Computed values

* HfZrO4 [Pc], W on Hf's site next to a vacancy of Zr, polar orthorhombic phase, Hf and Zr in alternate (001) planes, charge -3, spin 1/2, about C1 symmetry, nucleus: W with 7 O at 1.77 to 2.50 Å, part of the defect and with the most spin: hybrid DFT (HSE06) (remark: transition-metal guests' couplings missed their lab check; much of the isotropic part may be the PAW potential's error; the PAW potential made test molecules' isotropic parts too large; the orbital term is left out, and may be large; the isotropic part lacks core polarization; in a test radical the isotropic part was over 25% off the all-electron value) ¹⁸³W Fermi contact coupling a_iso -162 MHz